DFT results

pseudomorphic Ti film on Al(110) by RPBE (remark: the same calculation in r2SCAN+rVV10 missed its lab check on wetting) → formation energy per atom of monolayer 1 relative to the unstrained bulk metal (negative = wetting) 0.33 eV, incremental formation energy per atom of layer 2 vs. unstrained bulk metal -0.12 eV, incremental formation energy per atom of layer 3 vs. unstrained bulk metal 0.05 eV, excess surface energy of the monolayer-covered substrate over the bare substrate, bulk-metal reference 0.45 J m-2, mean adatom binding energy in the first ML, gas-phase atom reference (positive = bound) 4.48 eV, energy per atom to bury the first monolayer beneath the top substrate layer -1.01 eV
pseudomorphic Al film on Pt(110) by rev-vdW-DF2 (remark: the same calculation in r2SCAN+rVV10 missed its lab check on wetting; includes a change of the substrate itself) → formation energy per atom of monolayer 1 relative to the unstrained bulk metal (negative = wetting) -2.44 eV, incremental formation energy per atom of layer 2 vs. unstrained bulk metal 0.04 eV, excess surface energy of the monolayer-covered substrate over the bare substrate, bulk-metal reference -3.53 J m-2, mean adatom binding energy in the first ML, gas-phase atom reference (positive = bound) 5.79 eV, energy per atom to bury the first monolayer beneath the top substrate layer 0.08 eV
pseudomorphic Au film on Re(0001) by rev-vdW-DF2 (remark: the same calculation in r2SCAN+rVV10 missed its lab check on wetting) → formation energy per atom of monolayer 1 relative to the unstrained bulk metal (negative = wetting) -0.45 eV, incremental formation energy per atom of layer 2 vs. unstrained bulk metal -0.02 eV, incremental formation energy per atom of layer 3 vs. unstrained bulk metal 0.03 eV, excess surface energy of the monolayer-covered substrate over the bare substrate, bulk-metal reference -1.09 J m-2, mean adatom binding energy in the first ML, gas-phase atom reference (positive = bound) 3.82 eV, energy per atom to bury the first monolayer beneath the top substrate layer 1.61 eV
pseudomorphic Ta film on Pt(100) by rev-vdW-DF2 (remark: the same calculation in r2SCAN+rVV10 missed its lab check on wetting) → formation energy per atom of monolayer 1 relative to the unstrained bulk metal (negative = wetting) -0.23 eV, incremental formation energy per atom of layer 2 vs. unstrained bulk metal -0.33 eV, incremental formation energy per atom of layer 3 vs. unstrained bulk metal 0.30 eV, excess surface energy of the monolayer-covered substrate over the bare substrate, bulk-metal reference -0.47 J m-2, mean adatom binding energy in the first ML, gas-phase atom reference (positive = bound) 8.49 eV, energy per atom to bury the first monolayer beneath the top substrate layer -1.83 eV
gold film strained to the in-plane lattice constant of monolayer WS2 by DFT (PBEsol) (remark: the same calculation in r2SCAN+rVV10 missed its lab check on wetting) → formation energy per atom of monolayer 1 relative to the unstrained bulk metal (negative = wetting) 1.17 eV, incremental formation energy per atom of layer 2 vs. unstrained bulk metal 0.12 eV, incremental formation energy per atom of layer 3 vs. unstrained bulk metal -0.04 eV, excess surface energy of the monolayer-covered substrate over the bare substrate, bulk-metal reference 2.19 J m-2, mean adatom binding energy in the first ML, gas-phase atom reference (positive = bound) 2.56 eV
pseudomorphic Zn film on Al(100) by DFT (PBEsol) (remark: the same calculation in r2SCAN+rVV10 missed its lab check on wetting) → formation energy per atom of monolayer 1 relative to the unstrained bulk metal (negative = wetting) 0.02 eV, incremental formation energy per atom of layer 2 vs. unstrained bulk metal 0.06 eV, incremental formation energy per atom of layer 3 vs. unstrained bulk metal 0.02 eV, excess surface energy of the monolayer-covered substrate over the bare substrate, bulk-metal reference 0.04 J m-2, mean adatom binding energy in the first ML, gas-phase atom reference (positive = bound) 1.56 eV, energy per atom to bury the first monolayer beneath the top substrate layer 0.03 eV
pseudomorphic Zn film on V(110) by r²SCAN+rVV10 (remark: this method missed its lab check on wetting; the program warned about an electronic state; the slab's magnetism may be an artefact) → formation energy per atom of monolayer 1 relative to the unstrained bulk metal (negative = wetting) -0.67 eV, excess surface energy of the monolayer-covered substrate over the bare substrate, bulk-metal reference -1.72 J m-2, mean adatom binding energy in the first ML, gas-phase atom reference (positive = bound) 2.36 eV
pseudomorphic W film on Rh(100) by rev-vdW-DF2 (remark: the same calculation in r2SCAN+rVV10 missed its lab check on wetting) → formation energy per atom of monolayer 1 relative to the unstrained bulk metal (negative = wetting) 0.50 eV, incremental formation energy per atom of layer 2 vs. unstrained bulk metal 0.05 eV, incremental formation energy per atom of layer 3 vs. unstrained bulk metal 0.47 eV, excess surface energy of the monolayer-covered substrate over the bare substrate, bulk-metal reference 1.10 J m-2, mean adatom binding energy in the first ML, gas-phase atom reference (positive = bound) 8.23 eV, energy per atom to bury the first monolayer beneath the top substrate layer -1.17 eV
pseudomorphic V film on Mo(110) by r²SCAN+rVV10 (remark: this method missed its lab check on wetting) → formation energy per atom of monolayer 1 relative to the unstrained bulk metal (negative = wetting) -0.20 eV, incremental formation energy per atom of layer 2 vs. unstrained bulk metal -0.17 eV, incremental formation energy per atom of layer 3 vs. unstrained bulk metal -0.05 eV, excess surface energy of the monolayer-covered substrate over the bare substrate, bulk-metal reference -0.45 J m-2, mean adatom binding energy in the first ML, gas-phase atom reference (positive = bound) 5.11 eV, energy per atom to bury the first monolayer beneath the top substrate layer -0.18 eV
pseudomorphic Ag film on Au(100) by r²SCAN+rVV10 (remark: this method missed its lab check on wetting) → formation energy per atom of monolayer 1 relative to the unstrained bulk metal (negative = wetting) -0.10 eV, incremental formation energy per atom of layer 2 vs. unstrained bulk metal -0.04 eV, incremental formation energy per atom of layer 3 vs. unstrained bulk metal 0.01 eV, excess surface energy of the monolayer-covered substrate over the bare substrate, bulk-metal reference -0.18 J m-2, mean adatom binding energy in the first ML, gas-phase atom reference (positive = bound) 3.27 eV, energy per atom to bury the first monolayer beneath the top substrate layer -0.13 eV
pseudomorphic Pt film on W(110) by rev-vdW-DF2 (remark: the same calculation in r2SCAN+rVV10 missed its lab check on wetting) → formation energy per atom of monolayer 1 relative to the unstrained bulk metal (negative = wetting) -1.03 eV, incremental formation energy per atom of layer 2 vs. unstrained bulk metal 0.03 eV, incremental formation energy per atom of layer 3 vs. unstrained bulk metal 0.19 eV, excess surface energy of the monolayer-covered substrate over the bare substrate, bulk-metal reference -2.31 J m-2, energy per atom to bury the first monolayer beneath the top substrate layer 0.96 eV
pseudomorphic Pd film on Zr(0001) by DFT (PBEsol) (remark: the same calculation in r2SCAN+rVV10 missed its lab check on wetting) → formation energy per atom of monolayer 1 relative to the unstrained bulk metal (negative = wetting) -0.97 eV, incremental formation energy per atom of layer 2 vs. unstrained bulk metal 0.73 eV, incremental formation energy per atom of layer 3 vs. unstrained bulk metal 0.39 eV, excess surface energy of the monolayer-covered substrate over the bare substrate, bulk-metal reference -1.76 J m-2, mean adatom binding energy in the first ML, gas-phase atom reference (positive = bound) 5.41 eV, energy per atom to bury the first monolayer beneath the top substrate layer 0.36 eV
pseudomorphic W film on Ir(100) by RPBE (remark: the same calculation in r2SCAN+rVV10 missed its lab check on wetting) → formation energy per atom of monolayer 1 relative to the unstrained bulk metal (negative = wetting) 0.33 eV, incremental formation energy per atom of layer 2 vs. unstrained bulk metal 0.06 eV, incremental formation energy per atom of layer 3 vs. unstrained bulk metal 0.47 eV, excess surface energy of the monolayer-covered substrate over the bare substrate, bulk-metal reference 0.69 J m-2, mean adatom binding energy in the first ML, gas-phase atom reference (positive = bound) 7.33 eV, energy per atom to bury the first monolayer beneath the top substrate layer -1.14 eV
pseudomorphic Cu film on V(110) by r²SCAN+rVV10 (remark: this method missed its lab check on wetting; the program warned about an electronic state; the slab's magnetism may be an artefact) → formation energy per atom of monolayer 1 relative to the unstrained bulk metal (negative = wetting) -0.24 eV, excess surface energy of the monolayer-covered substrate over the bare substrate, bulk-metal reference -0.62 J m-2, mean adatom binding energy in the first ML, gas-phase atom reference (positive = bound) 4.38 eV
pseudomorphic Ru on Nb(110) by RPBE (remark: the same calculation in r2SCAN+rVV10 missed its lab check on wetting) → formation energy per atom of monolayer 1 relative to the unstrained bulk metal (negative = wetting) 0.00 eV, incremental formation energy per atom of layer 2 vs. unstrained bulk metal 0.75 eV, incremental formation energy per atom of layer 3 vs. unstrained bulk metal 0.38 eV, excess surface energy of the monolayer-covered substrate over the bare substrate, bulk-metal reference -0.01 J m-2, mean adatom binding energy in the first ML, gas-phase atom reference (positive = bound) 5.98 eV, energy per atom to bury the first monolayer beneath the top substrate layer -0.04 eV
pseudomorphic Pt film on Hf(0001) by r²SCAN+rVV10 (remark: this method missed its lab check on wetting; the slab's magnetism may be an artefact) → formation energy per atom of monolayer 1 relative to the unstrained bulk metal (negative = wetting) -1.33 eV, incremental formation energy per atom of layer 2 vs. unstrained bulk metal 1.03 eV, incremental formation energy per atom of layer 3 vs. unstrained bulk metal 0.49 eV, excess surface energy of the monolayer-covered substrate over the bare substrate, bulk-metal reference -2.43 J m-2, mean adatom binding energy in the first ML, gas-phase atom reference (positive = bound) 7.44 eV, energy per atom to bury the first monolayer beneath the top substrate layer 0.17 eV
pseudomorphic Ta on Pd(110) by DFT (PBEsol) (remark: the same calculation in r2SCAN+rVV10 missed its lab check on wetting) → formation energy per atom of monolayer 1 relative to the unstrained bulk metal (negative = wetting) -0.04 eV, incremental formation energy per atom of layer 2 vs. unstrained bulk metal 0.12 eV, incremental formation energy per atom of layer 3 vs. unstrained bulk metal 0.09 eV, excess surface energy of the monolayer-covered substrate over the bare substrate, bulk-metal reference -0.06 J m-2, mean adatom binding energy in the first ML, gas-phase atom reference (positive = bound) 8.97 eV, energy per atom to bury the first monolayer beneath the top substrate layer -1.31 eV
coherent epitaxial Fe layer on clean TiN(100) by RPBE (remark: the same calculation in r2SCAN+rVV10 missed its lab check on wetting) → formation energy per atom of monolayer 1 relative to the unstrained bulk metal (negative = wetting) 1.30 eV, incremental formation energy per atom of layer 2 vs. unstrained bulk metal -0.49 eV, incremental formation energy per atom of layer 3 vs. unstrained bulk metal 0.14 eV, excess surface energy of the monolayer-covered substrate over the bare substrate, bulk-metal reference 2.33 J m-2, mean adatom binding energy in the first ML, gas-phase atom reference (positive = bound) 2.97 eV
pseudomorphic Ti on bare TaC(100) by RPBE (remark: the same calculation in r2SCAN+rVV10 missed its lab check on wetting) → formation energy per atom of monolayer 1 relative to the unstrained bulk metal (negative = wetting) 0.04 eV, incremental formation energy per atom of layer 2 vs. unstrained bulk metal -0.22 eV, incremental formation energy per atom of layer 3 vs. unstrained bulk metal 0.15 eV, excess surface energy of the monolayer-covered substrate over the bare substrate, bulk-metal reference 0.06 J m-2, mean adatom binding energy in the first ML, gas-phase atom reference (positive = bound) 4.77 eV
pseudomorphic Al on clean W-terminated WC(0001) by r²SCAN+rVV10 (remark: this method missed its lab check on wetting) → formation energy per atom of monolayer 1 relative to the unstrained bulk metal (negative = wetting) -0.81 eV, incremental formation energy per atom of layer 2 vs. unstrained bulk metal -0.27 eV, incremental formation energy per atom of layer 3 vs. unstrained bulk metal -0.01 eV, excess surface energy of the monolayer-covered substrate over the bare substrate, bulk-metal reference -1.77 J m-2, mean adatom binding energy in the first ML, gas-phase atom reference (positive = bound) 4.55 eV
pseudomorphic Co film on Ir(110) by RPBE (remark: the same calculation in r2SCAN+rVV10 missed its lab check on wetting) → formation energy per atom of monolayer 1 relative to the unstrained bulk metal (negative = wetting) -0.30 eV, incremental formation energy per atom of layer 2 vs. unstrained bulk metal 0.28 eV, excess surface energy of the monolayer-covered substrate over the bare substrate, bulk-metal reference -0.46 J m-2, mean adatom binding energy in the first ML, gas-phase atom reference (positive = bound) 4.66 eV, energy per atom to bury the first monolayer beneath the top substrate layer 0.44 eV
pseudomorphic Al film on Rh(110) by rev-vdW-DF2 (remark: the same calculation in r2SCAN+rVV10 missed its lab check on wetting) → formation energy per atom of monolayer 1 relative to the unstrained bulk metal (negative = wetting) -2.09 eV, incremental formation energy per atom of layer 2 vs. unstrained bulk metal -0.16 eV, incremental formation energy per atom of layer 3 vs. unstrained bulk metal -0.19 eV, excess surface energy of the monolayer-covered substrate over the bare substrate, bulk-metal reference -3.26 J m-2, mean adatom binding energy in the first ML, gas-phase atom reference (positive = bound) 5.44 eV, energy per atom to bury the first monolayer beneath the top substrate layer 0.21 eV
pseudomorphic V film on W(100) by r²SCAN+rVV10 (remark: this method missed its lab check on wetting; the slab's magnetism may be an artefact) → formation energy per atom of monolayer 1 relative to the unstrained bulk metal (negative = wetting) -1.17 eV, incremental formation energy per atom of layer 2 vs. unstrained bulk metal -0.03 eV, incremental formation energy per atom of layer 3 vs. unstrained bulk metal -0.08 eV, excess surface energy of the monolayer-covered substrate over the bare substrate, bulk-metal reference -1.88 J m-2, mean adatom binding energy in the first ML, gas-phase atom reference (positive = bound) 6.09 eV, energy per atom to bury the first monolayer beneath the top substrate layer 0.91 eV
Zr grown pseudomorphically on TiN(111), with O filling all sites of the next N layer by r²SCAN+rVV10 (remark: this method missed its lab check on wetting; an idealized termination) → formation energy per atom of monolayer 1 relative to the unstrained bulk metal (negative = wetting) 0.41 eV, incremental formation energy per atom of layer 2 vs. unstrained bulk metal -0.12 eV, incremental formation energy per atom of layer 3 vs. unstrained bulk metal 0.20 eV, excess surface energy of the monolayer-covered substrate over the bare substrate, bulk-metal reference 0.85 J m-2, mean adatom binding energy in the first ML, gas-phase atom reference (positive = bound) 5.55 eV